Computed values

rVV10 run on Hf1 S1 Se7 Ti3 in Cm, No. 8 finished: average volume per atom = 23.0 Å³ per atom
HSE06+D3(BJ) run on SeO2 in P42/mbc, at 1.5 GPa finished: strong optical absorption onset E_onset at 10 μm⁻¹ = 5.402 eV, reflectance at 589 nm = 11.84 %, index of refraction n for 589 nm light = 2.049, k (589 nm) = 0.000, index of refraction n for 193 nm light = 2.852, k (193 nm) = 1.137 [experimental value: SeO2 (P42/mbc) at ambient pressure: refractive index 1.76 (at 589 nm)]
PET-OMat-S (machine-learned potential) run on Ge10 Pb1 Sn5 in P3m1, No. 156, biaxially strained by +2% in the (0001) plane finished: strain energy = 6.906 meV/atom, mean in-plane stress (negative in compression) = 1.853 GPa
DFT (PBEsol) run on NiAuAgIn in I-4m2, at 6 GPa finished: lattice parameter a = 4.486 Å, c = 6.114 Å, calculated density = 12.91 g/cc, average nearest-neighbour interatomic distance = 2.714 Å, mean distance between the nickel site and the 14 closest atoms = 2.894 Å
HSE06 hybrid DFT run on Cd3Zn5S6Te2 in P3m1, -1.6% biaxial strain in the (0001) plane finished: lattice parameter a = 4.022 Å, c = 27.05 Å, calculated density = 4.871 g/cc, average nearest-neighbour interatomic distance = 2.421 Å, minimum distance from Te to its nearest neighbors = 2.569 Å, largest Te–ligand distance in the first coordination shell = 2.806 Å
HSE12s run on Si1 Zr2 in I4/mcm, No. 140 finished: calculated band gap = 0.00 eV [experimental value: band gap 0 eV (tetragonal, metallic, no gap)]
PET-OMat-S (machine-learned potential) run on Mo2 Ni1 Si2 in C2/m, No. 12, uniaxially strained by +2% along [001], zero transverse strain finished: strain energy = 4.601 meV/atom, uniaxial tensile stress (negative in compression) = 5.451 GPa
PET-OMAD-S (machine-learned potential) run on Se1 Sr2 Te1 in P4/nmm, No. 129 finished: average volume per atom = 38.3 Å³ per atom
rev-vdW-DF2 run on Ge1 Se1 Te1 in P3m1, No. 156 finished: heat of formation = -0.02 eV atom⁻¹
CHGNet 0.3.0 (machine-learned potential) run on La2 Sc1 Se6 Ti1 in Fm-3m, No. 225, at 1 GPa finished: average volume per atom = 24.7 Å³ per atom
PET-OMat-S (machine-learned potential) run on Ag3 Co3 Mo2 in Amm2, No. 38, uniaxially strained by -1.5% along [010] finished: strain energy = 1.305 meV/atom, uniaxial tensile stress (negative in compression) = -2.039 GPa
DFT-LDA run on C₂H₄N₂Se₂ in P2₁/c, No. 14 (remark: doubtful) finished: direction-averaged hole mass mh (harmonic mean) = 1.769 m0